formula	symmetry	system	functional	E_vac − E_VBM [eV]
Zn3SeS2	Cc	(010) face	r2SCAN+rVV10	6.20